DFT results

With DFT-HSE06, we obtain for a vacancy of B next to a vacancy of N in BN (F-43m) (charge +2, spin 1, about C3v symmetry) (remark: such values missed their lab check; not corrected for spin contamination) a spin-spin dipolar zero-field splitting parameter D of 4052 MHz and a magnitude of the zero-field splitting parameter E (spin-spin contribution only) of 0.00 MHz.
Calculations on a neutral Ti atom interacting with a neutral In atom in vacuum (lowest electronic state found, spin-unrestricted) with scalar-relativistic r2SCAN yield a ⟨S²⟩ at 1.2 Å of 8.76, a ⟨S²⟩ at 1.3 Å of 8.76, a ⟨S²⟩ at 1.4 Å of 8.76, a ⟨S²⟩ at 1.5 Å of 8.76, a ⟨S²⟩ at 1.6 Å of 3.91 and a ⟨S²⟩ at 1.8 Å of 3.97.
Calculations on the gas-phase ion-pair dissociation e⁻ + Ta(O)H2 → TaH2⁺ + O⁻ + e⁻ with PBE0-D3(BJ)//ωB97X-D3(BJ) (remark: not checked against measurements) yield a thermodynamic threshold energy at 0 K of 14.39 eV.
Calculations on HfCl4 adsorbed on a full inhibitor layer of aniline (bound by aniline + OH* → C6H6N* + H2O; 3.8 per nm²), less one molecule per cell, on amorphous RuO2 film on Ru(0001) bearing 3.8 OH/nm² (model of the native oxide on Ru) (1.57 nm² cell, gas at 10 Pa) with transition-state theory on r2SCAN+rVV10 (remark: not checked against measurements; its electronic state is in doubt; one patch of a glass that a learned potential made; with estimated vibrations) yield a lg θeq for molecular adsorption at 250 °C, with no reactions considered of -0.4.
With r2SCAN+rVV10, we obtain for the (0001) surface of AlN, three quarters of its topmost aluminum atoms capped by NH2 and the remainder by NH3, after exchanging 6.0 NH2 per square nanometer for chlorine (1.00 nm² cell) (remark: a rebuilt layer, which a real surface needn't reach; the polar slab has an unscreened field) a HOMO level of the slab's upper half relative to vacuum of -6.90 eV and a LUMO energy of the top half of the slab with respect to the vacuum level of -2.59 eV.
With RPBE//rev-vdW-DF2, we obtain for Ru(CH3) adsorbed on Ru(0001) (remark: the same calculation in rev-vdW-DF2 missed its lab check) a formation energy, ΔE_form, using solid Ru, CH4 gas and H2 gas as references of 1.55 eV.
Calculations on the reaction Sc(acac)* → Sc* + acac* on Al/Sc-terminated Al3Sc(111) (acac: acetylacetonate) with harmonic transition-state theory on optB88-vdW//rev-vdW-DF2 (remark: the same calculation in rev-vdW-DF2 missed its lab check on barriers; an earlier saddle may be higher) yield a log10(k1/s⁻¹), forward step, T = 200 °C of -6.2, a log10(k1/s⁻¹), forward step, T = 300 °C of -3.0, a log10(k1/s⁻¹), forward step, T = 400 °C of -0.6 and a log10 of the reverse rate coefficient in s⁻¹ per surface site at 300 °C, for unit coverages of the reacting species of 8.9.
Calculations on the elementary step Al(CH3)2Cl* → Al(CH3)2* + Cl* on the Al-terminated (001) surface of θ-phase CuAl2 at a preadsorbed Cu coverage of 21.9 nm⁻² (1.46 nm² cell) with harmonic transition-state theory on r2SCAN+rVV10//rev-vdW-DF2 (remark: the same calculation in rev-vdW-DF2 missed its lab check on clean surfaces' barriers; the layer has a lower arrangement that the search missed; the barrier may be too high, as the path starts above the reactants' lowest state; the surface itself rearranges; counts from the reactant's rearranged layer; the top may be too high, as its layer is in a higher form than the reactant's; the layer is metastable) yield a log10 of the reactive sticking probability at 300 °C of 0.0.
Calculations on the initial uptake of dichlorobis(cyclopentadienyl)hafnium after the inhibitor (dimethylamino)trimethylsilane (100 Pa; a full layer wherever it stays) on bare Cu(111) versus amorphous SiO2 with 4.1 OH per nm² (precursor at 10 Pa) with transition-state theory on rev-vdW-DF2//r2SCAN+rVV10 (no better than guessing on published processes) (remark: this method missed its lab check on sticking probabilities; first steps on ideal surfaces, not a film's selectivity; one patch of a glass that a learned potential made; the limits are for a further step that takes 1 s or no time; the reference surface relaxed to a lower form; the slab has a lower form; this approach missed its lab check on selectivity; uptake on Cu(111) may be too high; uptake on SiO2 may be too high) yield a lower bound on the orders of magnitude by which uptake is faster on Cu(111) than on SiO2 at 150 °C of 24.5, a lower bound on the orders of magnitude by which uptake is faster on Cu(111) than on SiO2 at 250 °C of 18.7, an upper bound on log10 of the uptake-rate ratio, Cu(111) to SiO2, at 150 °C of 31.4 and an upper bound on log10 of the uptake-rate ratio, Cu(111) to SiO2, at 250 °C of 25.7.
Calculations on wurtzite-type Al0.75Sc0.25N with lutetium substituted on 4.17% of the cation sites (stress-free, one quasi-random Al34Sc12Lu2N48 cell) with r2SCAN+rVV10 yield a stiffened longitudinal acoustic velocity along c of 8.73 km s⁻¹.
Calculations on gaseous CH3NCCH2 (10 Pa in 100 Pa of N2) with unimolecular rate theory on PBE0-D3(BJ) (remark: the same calculation in ωB97M-V missed its lab check on main-group rates; faster routes may be missing) yield a decadic logarithm of the maximum total rate coefficient for single-step unimolecular decomposition in s⁻¹ at 100 °C of -14.7, a decadic logarithm of the maximum total rate coefficient for single-step unimolecular decomposition in s⁻¹ at 200 °C of -8.4, a decadic logarithm of the maximum total rate coefficient for single-step unimolecular decomposition in s⁻¹ at 300 °C of -4.4, a decadic logarithm of the maximum total rate coefficient for single-step unimolecular decomposition in s⁻¹ at 400 °C of -1.7 and a temperature where the upper bound to the summed rate of one-step unimolecular decomposition pathways equals 0.01 s⁻¹ of 385 °C.
With RPBE//r2SCAN+rVV10, we obtain for the reaction O-H* + HfCp(NMe2)3 → O-Hf(C5H5)(NMe2)2* + HNMe2 (first ligand exchange) on hydroxylated monoclinic HfO2(-111), with 2.3 terminal OH and 2.3 bridging OH per nm² (1.31 nm² cell) (remark: r2SCAN+rVV10 missed its lab check on barriers; a barrierless path may exist; a higher saddle may lie on the way; a lower path may exist) an energy barrier measured from the adsorbed state of 0.07 eV and an apparent barrier referenced to separated reactants of 2.47 eV.
Calculations on an N atom (in a molecule with no bond to the surface; bonded to 2 C and Si) of intact adsorbed SiMe2(NMe2)2 on (101) face of alpha-cristobalite SiO2 carrying 4.9 hydroxyls per square nanometre as single silanols (coverage 0.61 per nm²) with PBEsol ΔSCF on r2SCAN+rVV10 geometries (remark: not checked against measurements) yield a N 1s core-level shift with respect to N bound to 2 C and Si in gaseous bis(dimethylamino)dimethylsilane of 0.23 eV.
Calculations on the elementary step CH2OH* → HCHO* + H* at the Hf/N-terminated (100) surface of HfN with rev-vdW-DF2 (remark: not checked against measurements; the program warned about an electronic state) yield a reaction energy E_rxn, non-interacting separate adsorbates of -0.83 eV.
With transition-state theory on ωB97M-V//PBE0-D3(BJ), we obtain for the gas-phase reaction Mo(NEtMe)5 → MoH(NEtMe)4 + MeN=CHMe (remark: not checked against measurements) a log10 of the HPL rate constant k∞ in s⁻¹ at 200 °C of -0.7, a log10 of the HPL rate constant k∞ in s⁻¹ at 300 °C of 1.7 and a log10 of the HPL rate constant k∞ in s⁻¹ at 400 °C of 3.4.
With PBEsol on HSE06 geometries, we obtain for an O vacancy (charge 0; 1.2 Å into the amorphous SiO2 from the interface at the Ga face (0001) of GaN; nearest its centre are Si at 1.5 Å, Ga at 1.6 Å and O at 2.5 Å) in a stack of SiO2/GaN (polar faces) (remark: atoms' shifts narrowly missed their lab check; one small model of the interface) a defect-induced Si 2p BE shift in the initial-state approximation (one atom, 1.5 Å from the defect center) of 0.48 eV, a defect-induced Ga 2p BE shift in the initial-state approximation (one atom, 1.6 Å from the defect center) of 0.22 eV, a defect-induced O 1s core-level binding energy shift (initial-state approximation, single atom at 2.5 Å from the defect centre, lower-valued of 2 groups there) of 0.31 eV, a defect-induced O 1s core-level binding energy shift (initial-state approximation, single atom at 2.5 Å from the defect centre, higher-valued of 2 groups there) of 0.38 eV, a defect-induced O 1s BE shift in the initial-state approximation (one atom, 2.7 Å from the defect center) of 0.24 eV and a defect-induced N 1s BE shift in the initial-state approximation (one atom, 3.0 Å from the defect center) of -0.10 eV.
Calculations on P_{Ge} in cristobalite-like germanium diselenide (No. 122) with r2SCAN+rVV10 with HSE06 band edges (remark: such peaks were too low in GaN; this method missed its lab check on levels) yield a free-to-bound emission peak (radiative hole capture, initial q = -1) of 0.91 eV.
Calculations on a freestanding (-111)-oriented monoclinic ZrO2 (P21/c) thin film with a thickness of 5 cation layers (with 3 HCl taken up on each face per 44 Å² cell) with r2SCAN on r2SCAN+rVV10 geometries (remark: not checked against measurements) yield a surface formation energy (mean of both faces, relative to the crystal and free HCl at 0 K) of -0.28 J m⁻², an E − E_ref (ref.: bulk monoclinic P21/c with isolated HCl at 0 K) of -77.5 meV per cation and an E_ads per HCl on the clean slab (negative if exothermic) of -1.311 eV.
With PBEsol on r2SCAN+rVV10 geometries, we obtain for W substituting for Hf at the 180° domain wall on (010) in ferroelectric orthorhombic (Pca2_1) HfO2 (with the tetragonal pattern reversed and the polar layers in register, which is locally Pbca, charge +2, defect at (0, 0, 0) of the non-polar parent's cell, one defect per 106 Å² of wall) (remark: not checked against measurements; uncorrected for its images' field, which can attract the wall) a domain-wall binding energy of the defect (positive = bound) of -0.008 eV and an absolute domain-to-domain energy difference of the defect of 0.000 eV.
Calculations on the reaction Hf* + 4 F* + 4 HCl(g) → Hf vacancy + HfCl4(g) + 4 HF(g) at a top Hf atom (originally bonded to already come out onto the surface, 6.3 Å from its site, and has 6 F) on fluorinated monoclinic HfO2(-111), with 18.3 F per nm² (in a rebuilt form of the surface, 1.31 nm² cell) with r2SCAN+rVV10 (remark: this method missed its lab check on which materials etch; the surface has many rebuilt forms, and lower ones may exist; the surface is metastable, as it has a lower form) yield an energy of the overall reaction per atom removed of 3.61 eV.
Calculations on the complex formed between CH3CH2OH and Si(O)(OSiH3)3 in the gas phase before they react to yield CH2CH2OH and Si(OH)(OSiH3)3 (doublet; second reactant: a molecular model of a non-bridging oxygen, which is an Si-O radical; surface modeled: silica) with PW6B95-D3(BJ)//ωB97X-D3(BJ) (remark: not checked against measurements) yield a H(298 K) − ΣH(free reactants, 298 K) of -40.6 kJ/mol.
With scalar-relativistic r2SCAN, we obtain for a pair of neutral Hf atoms in vacuum (lowest electronic state found, spin-unrestricted) a ⟨S²⟩ at 0.9 Å of 2.01, a ⟨S²⟩ at 1 Å of 2.01, a ⟨S²⟩ at 1.1 Å of 2.01, a ⟨S²⟩ at 1.2 Å of 2.01, a ⟨S²⟩ at 1.3 Å of 2.02 and a ⟨S²⟩ at 1.4 Å of 1.01.
Calculations on N in place of one Si atom 1.9 Å below the Si-terminated TaSi2(10-12) surface (N relaxes off the site) with rev-vdW-DF2 yield a vertical position of N above the clean surface's outermost atoms of -0.67 Å, an off-site displacement of N of 1.28 Å, a distance between N and the closest Si atom of 1.90 Å, a distance between N and the closest Ta atom of 2.14 Å, a partial charge on N from Bader analysis of -1.80 e and a maximum host-atom displacement Δr_max of 0.14 Å.
With ωB97M-V/C-PCM//B3LYP-D4, we obtain for the aqueous cleavage of the P-O bond of PO(OH)2-OSi(OH)3 (a cluster model of phosphosilicate glass) by water (helped by H3PO4) (3 further explicit waters, etchant at 1 mol/L, associative path) (remark: this method missed its lab check) a Gibbs energy change ΔG for forming the prereaction complex from the separated reactants at 25 °C of 18.4 kJ/mol, a ΔG_TS1 vs. isolated reactants (P–O bond making plus 2 H transfers, T = 25 °C) of 98.7 kJ/mol, a Gibbs free energy change for forming the intermediate adduct from the separated reactants at 25 °C of 80.9 kJ/mol, a ΔG(TS2, P–O cleavage + 2 H transfers) vs. separated reactants at 25 °C of 95.3 kJ/mol and a free energy of the product complex with respect to the isolated reactants at 25 °C of -0.7 kJ/mol.